Calculated properties

Task: estimate the HSE06 result for Zn substituting for Ta in α-Ta2C (P-3m1) (1 in 18).
Answer: density of states N(E) averaged over approximately EF ± 0.4 eV 0.207 states/eV per atom

Task: estimate the r²SCAN result for Pd-site In (InPd) in CaPt3PdB (P6/mmm) (sublattice concentration 1/6) (remark: doubtful).
Answer: energy of substitution -1.2 eV

Task: estimate the HLE16 result for a sheet of Pb4O2SBr2 (C2/m) (2 layers).
Answer: calculated energy band gap 2.9 eV

Task: estimate the HSE06 result for a (101) film of Mg3Zr4 (about 9 Å thick ({771} on the underlying cubic axes), with Cd for the outermost Mg).
Answer: work function φ 3.4 eV

Q: What does r²SCAN+rVV10 give for Fe substituting for In (3-fold site) in In3Se4 (R-3m) (1 in 12) (remark: doubtful: the run may have ended in a false, metastable or unconverged electronic or spin state)?
A: The density of states N(E) averaged over approximately EF ± 0.4 eV is 0.212 states/eV per atom, the spin polarization around the Fermi energy is -41.83 % and the total spin magnetic moment of the cell is 4.011 Bohr magnetons.

Q: What does PBEsol give for a neutral Y vacancy (VY) in LiYS2 (I4_1/amd) (32-atom supercell) (remark: doubtful: the moment doesn't fit the electron count, so bands are partly filled on this k-mesh)?
A: The total spin magnetic moment of the cell is 1.214 Bohr magnetons and the highest spin moment of any atom is 0.188 Bohr magnetons.

Task: estimate the PBEsol result for MgY2CoO6 (R-3).
Answer: formation energy from the elements -2.7 eV/atom

Task: estimate the r²SCAN+D3(BJ) result for a neutral Hf vacancy (VHf) in HfSTe (P2_1/m) (24-atom supercell).
Answer: average outward displacement of the defect's nearest neighbors 0.158 angstrom and greatest distance moved by any host atom 2.026 angstrom

Task: estimate the LDA result for Co11Pb3Si2 (P4/mmm).
Answer: formation energy from the elements 0.1 eV/atom

Task: estimate the PBEsol result for a (11-20)-oriented surface of zinc metasilicate (R3m) (slab thickness = 6.3 Å).
Answer: surface energy σ -0.2 J/m2

Q: What does PBEsol give for a neutral Au vacancy in Ca2PdAu (P4/mmm) (32-atom cell, from the pure elements)?
A: The E_f is 1.3 eV.

Q: What does SevenNet-l3i5 (machine-learned potential) give for a neutral Sc-on-Al antisite defect (ScAl) (site 2 of 2) in Sc3GaAl2N6 (Pm) (relative to the pure elements, supercell of 24 atoms)?
A: The E_f is -1.4 eV.

Q: What does MS-PBEl give for a neutral Cu vacancy (VCu) in Cs2AgCuO4 (Amm2) (32-atom supercell)?
A: The total spin magnetic moment of the cell is 3 Bohr magnetons and the highest spin moment of any atom is 0.630 Bohr magnetons.

Q: What does HSE06+D3(BJ) give for TaSn3S8 (P2/m)?
A: The density of states N(E) averaged over approximately EF ± 0.4 eV is 0.147 states/eV per atom.

Q: What does HSE06 give for CoNiW2P4 (P-3m1) (remark: doubtful: it includes the strain energy of another functional's geometry)?
A: The formation energy from the elements is -0.5 eV/atom.

Task: estimate the HSE06 result for the (100) surface of AuAg2In (I4/mmm) (8.2 Å film) (remark: doubtful: it includes the strain energy of another functional's geometry).
Answer: surface energy σ 0.9 J/m2

Q: What does HSE06 give for a (111)-oriented surface of Sc6Al2O (Fm-3m) (slab thickness = 10.1 Å)?
A: The work function φ is 3.8 eV.

Q: What does HSE06 give for TiMoTe4 (P-3m1)?
A: The density of states N(E) averaged over approximately EF ± 0.4 eV is 0.128 states/eV per atom.

Q: What does r²SCAN+rVV10 give for Fe-site Sb (SbFe) in CuAl2-type diiron boride (sublattice concentration 1/16)?
A: The density of states N(E) averaged over approximately EF ± 0.4 eV is 0.498 states/eV per atom, the spin polarization around the Fermi energy is -42.87 %, the total spin magnetic moment of the cell is 32.78 Bohr magnetons and the highest spin moment of any atom is 2.559 Bohr magnetons.

Q: What does r²SCAN+rVV10 give for CrAlSe3 (P21/m)?
A: The average spacing between adjacent layers is 10.08 angstrom.

Q: What does WC give for the (10-10) surface of CaSn2Te3 (P-3m1) (11.6 Å film)?
A: The electron affinity (EA) is 4.2 eV.

Q: What does HSEsol give for a neutral Pd vacancy (site 2 of 3) in Sr2Pd4CuGe3 (P-4m2) (30-atom cell)?
A: The density of states N(E) averaged over approximately EF ± 0.4 eV is 0.430 states/eV per atom.

Q: What does HSE12s give for a (100)-oriented surface of MgGaAs (C2) (slab thickness = 11.1 Å)?
A: The calculated energy band gap is 0.4 eV.

Task: estimate the optB88-vdW result for Al-site Ga (GaAl) in Hf2Ir2CoNiAl2 (P-4m2) (doped with 25% gallium).
Answer: density of states N(E) averaged over approximately EF ± 0.4 eV 0.530 states/eV per atom, spin polarization around the Fermi energy 9.28 %, total spin magnetic moment of the cell 2.141 Bohr magnetons and highest spin moment of any atom 0.998 Bohr magnetons

Task: estimate the PET-OMat-S (machine-learned potential) result for a neutral interstitial H atom (H_i) in Y6ScGaN8 (R-3m) (relative to the pure elements, supercell of 48 atoms).
Answer: E_f 0.1 eV

Q: What does r²SCAN+SOC give for a (100)-oriented surface of PdCuIn4 (I422) (slab thickness = 6.6 Å) (remark: doubtful)?
A: The density of states N(E) averaged over approximately EF ± 0.2 eV is 0.426 states/eV per atom.

Task: estimate the PBEsol result for a (101)-oriented surface of Pd4Ni (I4/mmm) (slab thickness = 8.1 Å).
Answer: surface energy σ 2.1 J/m2

Task: estimate the LDA result for Co-site Cu (CuCo) (site 2 of 2) in Co3Pd (I4/mmm) (doped with 16.7% copper).
Answer: density of states N(E) averaged over approximately EF ± 0.4 eV 1.184 states/eV per atom, spin polarization around the Fermi energy -66.98 %, total spin magnetic moment of the cell 9.06 Bohr magnetons and highest spin moment of any atom 1.737 Bohr magnetons

Task: estimate the HSE06 result for a thin film exposing the (100) face of MgLa2Ga2 (around 8 Å in thickness, indices relative to the ordered structure's axes, outermost Ga exchanged for Sn).
Answer: work function φ 3.1 eV

Q: What does r²SCAN+SOC give for a neutral Sc vacancy (VSc) (15-fold site) in Sc5As3 (P6_3/mcm) (Sc-rich limit, 48-atom supercell) (remark: doubtful: it includes the strain energy of another functional's geometry)?
A: The E_f is 2.0 eV.

Task: estimate the HSE06 result for a (11-20)-oriented surface of SrPdF6 (R-3m) (slab thickness = 10.9 Å).
Answer: ionization energy 10.2 eV

Q: What does r²SCAN give for a neutral La vacancy (VLa) (site 1 of 2) in La8Si5As (I-4) (28-atom supercell)?
A: The average outward displacement of the defect's nearest neighbors is 0.004 angstrom and the greatest distance moved by any host atom is 0.419 angstrom.